DFT results

Calculations on the (100) surface plane of Au5Ag4 in No. 139 (8.6 Å film) with DFT (r2SCAN) (remark: doubtful) yield a vacuum work function of 4.64 eV.
Calculations on a neutral In vacancy (site 2 of 3) in In3Ga5N8 in Pm (32-atom cell) with DFT-PBEsol (remark: doubtful: the moment doesn't fit the electron count, so bands are partly filled on this k-mesh) yield a total magnetization of the cell of 2.899 μ_B and a maximum local spin moment of 0.531 μ_B.
With hybrid DFT (HSE06), we obtain for Zr2Co12GaSi6 in No. 1 (middle pair) (remark: doubtful: it includes the strain energy of another functional's geometry) a pair interaction energy E_int (negative values indicate attraction) of 0.899 eV.
Calculations on an isolated sheet of HfZr2S3Se3 in No. 146 (1 layer) with rVV10 yield a calculated minimum vertical band gap of 1.328 eV.
With DFT (r2SCAN), we obtain for Ga substituting for Sn in Nb6IrSn in Pm-3 (1 in 4) an energy of substitution of -0.59 eV.
With HISS, we obtain for the (11-20) surface plane of BeCdSSe in No. 156 (17.1 Å film) (remark: doubtful: it includes the strain energy of another functional's geometry) a γ_surf of -0.09 J m⁻².
With hybrid DFT (HSE06), we obtain for the (100) surface plane of AgZn2BO4 in No. 121 (7.1 Å film) a calculated minimum vertical band gap of 2.164 eV.
With MACE-MPA-0 (machine-learned potential), we obtain for neutral Ni_Mn (next to 6 Fe, 3 Mn, 1 Ni and 2 Pt) in Mn2Fe3PtNi2 in No. 6 (32-atom cell, from the pure elements) a defect formation energy of -0.23 eV.